Calculated properties

We ran hybrid DFT (HSE06) on ordered Cd0.75Hg0.25TlCl [I-42m] (-1.2% isotropic strain within the (001) plane) and found that its computed E_g is 0.00 eV. We ran DFT (PBEsol) on ordered Cd0.375Zn0.625S [P3m1] and found that its average electron effective mass is 0.15 mₑ.